Calculated properties

r2SCAN gives a (0 1 0) slab of titanium tantalum aluminum carbide (TiTaAl2C4) [No. 12] (6.2-Å-thick slab) a VBM depth below vacuum of 5.03 eV.